DFT results

compound, symmetry, system, method, remark, result
Cu, Fm-3m, "interstitial Cl at the 1/2⟨110⟩ 60° dislocation, Burgers vector 1/2⟨110⟩, line along ⟨110⟩, glide plane (111), one defect per 7.6 Å of line", DFT (PBEsol), -, "nearest-neighbor distance of Cl in the bulk 2.1 Å; net charge on the chlorine atom from Löwdin population analysis, in the bulk -0.30 e"
ZrSi, "Cmcm, no. 63", Si_i, RPBE + transition-state theory with r²SCAN vibrations, the same calculation in r2SCAN missed its lab check on diffusion in compounds, "log₁₀ of the defect's own diffusivity parallel to c (cm²/s, not multiplied by defect concentration) at 300 °C -16.9"
O-site N dopant in a-InGaZnO4, -, average over sites, HSE06 (relaxed in HSE06), "a learned potential made the glass; not checked against measurements, and a related check on crystals missed; the RPA puts such levels lower in energy", (+/−) defect level below the bottom of the conduction band 0.96 eV
iPrOH adsorbed on bare monoclinic HfO2(-111), -, "non-dissociative adsorption, θ = 0.76 nm⁻²", ωB97M-V//r²SCAN+rVV10, -, adsorbate binding energy Eb (more negative = stronger binding) -1.68 eV
amorphous In-Ga-Zn oxide (In:Ga:Zn = 3:2:1), -, "O atom (neighbours Zn at 1.95 Å (which has 5 O), In at 2.02 Å (5 O), In at 2.34 Å (6 O); 1.89 Å from the defect) at an O vacancy (charge +2; the missing O was bonded to 3 In and 1 Ga; nearest metals In at 2.1 Å, In at 2.5 Å, In at 2.5 Å, Ga at 2.8 Å and Ga at 3.7 Å)", HSE06 on r²SCAN geometries, such values missed their lab check; a learned potential made the glass, C_Q (e²qQ/h) of ¹⁷O 5.70 MHz; electric-field-gradient (EFG) asymmetry η 0.21
gas-phase reaction Rh(CH2CHCH2)(CO)2 → Rh(CH2CHCH2)(CO) + CO, -, -, rev-vdW-DF2//PBE0-D3(BJ), not checked against measurements, enthalpy of reaction at 298 K 202.7 kJ mol⁻¹
Ta, Im-3m, "Ti on Ta's site at the 1/2⟨111⟩ edge dislocation, Burgers vector 1/2⟨111⟩, line along ⟨112⟩, glide plane (110), one defect per 8.0 Å of line", DFT (PBEsol), -, "nearest-neighbor distance of Ti in the bulk 2.84 Å; net charge on the titanium atom from Löwdin population analysis, in the bulk 0.39 e"
the first transition state in the aqueous cleavage of the Hf-O bond of Hf(OH)3-OHf(OH)3 (a cluster model of HfO2) by H2O2 (keeping its O-O bond), -, "3 further explicit waters, etchant at 1 mol/L, a path on which the metal first binds the new group; at this point: Hf-O forms", B3LYP-D4/C-PCM, -, "length of the Hf–O bond to the leaving group 2.115 Å; imag. freq. (abs. value) 52 cm^-1; r(Hf–O, forming) 3.313 Å; angle between the incoming and leaving groups at the reaction center 77 degrees"
"a-Si2N2O surface with 1.7 NH2 nm⁻², 3.4 OH nm⁻² and 3.4 NH nm⁻²", -, "reaction N-H* + Si2H6 → N-SiH2(SiH3)* + H2, at a gas pressure of 10 Pa, in a 1.18 nm² simulation cell", transition-state theory on rev-vdW-DF2//r²SCAN+rVV10, this method missed its lab check on sticking probabilities; its edge-sharing tetrahedra may be unusually reactive; one patch of a glass that a learned potential made; the slab has a lower form; with estimated vibrations, log10 of the rate constant from the adsorbed state in s⁻¹ at 250 °C -2.6
amorphous indium gallium zinc oxide with an atomic ratio of In:Ga:Zn = 3:1:1, -, "Zn atom (neighbours O at 1.91, 1.92, 1.98 and 2.07 Å; nearest metal Zn at 2.98 Å), quenched sample no. 1, free of defects", HSE06 ΔSCF on r²SCAN geometries, not checked against measurements; a learned potential made the glass, Zn 2p BE shift vs. mean Zn BE of the defect-free film -0.15 eV
aqueous [Ru(H2O)6]²⁺ ion, -, "octahedral structure, 2S + 1 = 1", ωB97M-V/SMD//B3LYP-D4 with 12 explicit outer waters, a structure keeps a stray imaginary mode, mean total intrinsic atomic orbital (IAO) charge of the outer-shell waters 0.61 e
AlSb, -, "Sn_Al, +1 charge state, 1 × 10²⁰ defects per cm³, excluding phonon scattering by free carriers", r²SCAN + T-matrix and Boltzmann transport, this method missed its lab check on dopants that give free carriers; the defect's scattering is probably a little low, mode-averaged phonon-defect scattering rate at 0.5 THz with only the interatomic force constants (IFCs) perturbed 0.0034 ns⁻¹; mode-averaged phonon-defect scattering rate at 1 THz with only the interatomic force constants (IFCs) perturbed 0.096 ns⁻¹; mode-averaged phonon-defect scattering rate at 1.5 THz with only the interatomic force constants (IFCs) perturbed 1.3 ns⁻¹; mode-averaged phonon-defect scattering rate at 2 THz with only the interatomic force constants (IFCs) perturbed 13 ns⁻¹; mode-averaged phonon-defect scattering rate at 3 THz with only the interatomic force constants (IFCs) perturbed 6.7 ns⁻¹
amorphous SiO2 with 4.1 OH/nm², -, "reaction O-H* + Ru(cymene)(chd) → O-Ru(cymene)(chd·H)* (Ru(cymene)(chd) = (1,3-cyclohexadiene)(p-cymene)ruthenium) at a full inhibitor layer of acetic acid (bound by AcOH + OH* → C2H3O2* + H2O; 3.4 per nm²), less one molecule per cell,, 1.45 nm² supercell", optB88-vdW//r²SCAN+rVV10, not checked against measurements; one patch of a glass that a learned potential made; the slab has a lower form, "reaction energy before product desorption, relative to the separated reactants -0.69 eV"
Cd-doped polar orthorhombic ZrO2 (Pca2₁) with Cd on 3.12% of cation sites and charge-compensating vacancies on 1.56% of O sites, -, "fully relaxed, single Zr31CdO63 SQS", HSE06 hybrid DFT, -, direction-averaged clamped-strain static permittivity 24.7; static k value along the long a-axis at fixed strain 21.0; static dielectric tensor component ε22 at constant strain 26.1; static dielectric constant along the polar c axis at fixed strain 26.9
"dissociative electron ionisation of an isolated CH3CF=CH2 molecule into F⁺, neutral CH3CCH2 and 2 outgoing electrons", -, parent molecule: 2-fluoropropene, r²SCAN-D4//ωB97X-D3(BJ), -, thermochemical threshold at 0 K 22.70 eV
Al(C2H5)3 adsorbed on the Al-terminated Al3Ta(110) surface, -, -, detailed balance with unit sticking on r²SCAN+rVV10//rev-vdW-DF2, "the same calculation in rev-vdW-DF2 missed its lab check on binding energies; some starts fell apart, so it may be short-lived", log10 of the desorption rate constant in s⁻¹ at 200 °C 2.5; log10 of the desorption rate constant in s⁻¹ at 300 °C 5.4; log10 of the desorption rate constant in s⁻¹ at 400 °C 7.3